With DFT (PBEsol), we obtain for Ca6ZrO8 (Fm-3m) (remark: doubtful) a hole mass (harmonic mean over directions) of 1.382 m_e. Calculations on Ga3In2P3O3 (Pmm2, no. 25) with SCAN+rVV10 yield a hole mass (harmonic mean over directions) of 0.268 m_e. Calculations on Na2TeCl4I2 (I4/m, no. 87) with r²SCAN-L (remark: doubtful) yield a hole mass (harmonic mean over directions) of 0.213 m_e. With r2SCAN meta-GGA, we obtain for LaAcCs2SeS3 (Pm, no. 6) (remark: doubtful) a hole mass (harmonic mean over directions) of 0.834 m_e. Calculations on K4OBrI (I4mm) with DFT (PBEsol) (remark: doubtful) yield a hole mass (harmonic mean over directions) of 1.508 m_e. With r2SCAN meta-GGA, we obtain for KCP (Cc) (remark: doubtful) a hole mass (harmonic mean over directions) of 4.876 m_e. With DFT (PBEsol), we obtain for ordered LaTa0.5Nb0.5O4 (Cm, no. 8) (remark: doubtful) a hole mass (harmonic mean over directions) of 2.383 m_e. Calculations on ZnHg2Be3Te6 (P3m1, no. 156) with DFT (PBEsol) yield a hole mass (harmonic mean over directions) of 0.176 m_e, a shear modulus (Hill average) of 22.55 GPa, a Young's modulus (Hill average) of 58.76 GPa, an elastic constant C11 of 76.65 GPa and an elastic constant C12 of 32.28 GPa.